When an O atom (bonded to 1 In, 1 Ga and 1 Zn; 3.28 Å from the defect) at an O vacancy holding two H (charge 0; as two H on metals; the missing O was bonded to 2 In, 1 Ga and 1 Zn; nearest metals In at 2.0 Å, Ga at 2.3 Å, Zn at 2.6 Å, In at 2.6 Å and Zn at 3.5 Å) in underdense amorphous InGaZnO4 of density 4.75 g/cm³ is calculated with HSE06 on r²SCAN geometries (remark: such values missed their lab check; a learned potential made the glass; includes a lasting rearrangement of the glass), the C_Q(¹⁷O) is 5.92 MHz.